DFT results

## clean TiN(100) surface, bis(cyclopentadienyl)ruthenium adsorbed on a full inhibitor layer of 3-hexyne (bound by hexyne → C6H9* + ½ H2; 2.8 per nm²), A = 1.78 nm² per cell
optB88-vdW//r²SCAN+rVV10 results
remark: not checked against measurements; its electronic state is in doubt
molecular adsorption energy (negative if bound): -0.78 eV

## the gas-phase reaction MoO2(Me-amd)2 → MoO2(Me-amd) + Me-amd, Me-amd: N,N'-dimethylacetamidinato
a collision-limit estimate on ωB97M(2)//PBE0-D3(BJ) results
remark: not checked against measurements
log₁₀ of the upper-bound high-pressure-limit rate coefficient in s⁻¹ at 200 °C: -12.1
log₁₀ of the upper-bound high-pressure-limit rate coefficient in s⁻¹ at 300 °C: -6.3
log₁₀ of the upper-bound high-pressure-limit rate coefficient in s⁻¹ at 400 °C: -2.3

## the aqueous cleavage of the B-O bond of B(OH)2-OB(OH)2 (a cluster model of B2O3) by HF with H3O⁺, 3 further explicit waters, etchant at 1 mol/L, its parts already together, associative path
ωB97M-V/SMD//B3LYP-D4 results
remark: this method missed its lab check; the change with temperature is unreliable
Gibbs free energy of activation ΔG‡ at 80 °C for the greatest climb from the reactants or any previously reached minimum: 60.9 kJ mol⁻¹
per-bond log10 TST rate (rate in s⁻¹) for 1 M preassociated etchant at T = 80 °C: 3.9

## amorphous InGaZnO4, Ga atom (neighbours O at 1.84, 1.84, 1.86 and 1.87 Å; nearest metal Zn at 3.09 Å), defect-free, quenched sample 1
HSE06 ΔSCF on r²SCAN geometries results
remark: not checked against measurements; a learned potential made the glass
Ga 2p XPS binding energy shift vs. the mean over Ga atoms in the defect-free film: -0.04 eV

## w-GaN with 4.17% P on the anion sublattice, fully relaxed Ga48P2N46 supercell
r²SCAN+rVV10 results
average volume per cation: 23.20 Å3
c/a lattice parameter ratio: 1.629
mean internal coordinate u: 0.3767

## gas-phase reaction Li(OiPr) → Li + OiPr
CCSD(T)//PBE0-D3(BJ) results
remark: not checked against measurements
bond dissociation enthalpy at 298 K: 387.7 kJ mol⁻¹

## zinc-blende indium monoarsenide (F-43m), Ge(As) defect, q = -1, without phonon-carrier scattering
r²SCAN + T-matrix and Boltzmann transport results
remark: this method missed its lab check on dopants that give free carriers; the defect's scattering is probably a little low; the change in the bonds probably reaches beyond the atoms calculated; the host's gap nearly or wholly closes in this functional
defect concentration for a 10% reduction in lattice thermal conductivity at 300 K: 9e+19 cm^-3

## gas-phase protolysis MoOCl4 + HN(CH3)2 → MoO(N(CH3)2)Cl3 + HCl
r²SCAN-D4//ωB97X-D3(BJ) results
remark: the same calculation in ωB97M-V missed its lab check on activation energies
enthalpic barrier at 298 K from infinitely separated reactants along the singlet reaction path: 11.8 kJ mol⁻¹

## perovskite PbTiO3, (001) film at -2% biaxial strain, space group P4mm, pseudocubic axes a ≤ b
DFT-LDA results
remark: not checked against measurements; the cell is polar, so this may be a frozen ferroelectric's response
ionic polarisation using formal charges: 53.9 μC cm⁻²

## carborundum (P63mc), interstitial He at the quadruple Shockley stacking fault (4,4) on (0001), 4H polytype, Zhdanov symbol read towards the Si-terminated face, charge state q = 0
HSE06 on r²SCAN geometries (VASP) results
remark: not checked against measurements
energy of segregation to the preferred site within or next to the fault (negative when segregation is favored): -0.004 eV

## (CH3)2NNH2(a) → CH3N(CH2)NH2(a) + H(a) on the Mo(110) facet
rev-vdW-DF2 results
C-H bond length in the transition state (breaking bond): 1.43 angstrom
modulus of the imaginary harmonic frequency of the transition structure on a rigid slab: 1089 cm-1
net charge on the adsorbate at the saddle point (Bader partitioning): -0.31 e
change in forward activation energy on including zero-point energy: -0.16 eV

## Co(0001) (clean surface), I atom (bonded to 3 Co of the surface; one of 2 alike) of reacted SiH2I2 (split into SiH (on Co), H (on Co) and 2 × I (on Co)), at a coverage of 1.19/nm²
r²SCAN on r²SCAN+rVV10 geometries results
remark: other products may be lower
I Bader charge (ground state): -0.32 e
atoms-in-molecules (AIM) charge on I with the core vacancy present and its charge counted: 0.03 e
adsorbate's uptake of Bader electrons in response to core ionisation (overstates the charge transfer): 0.75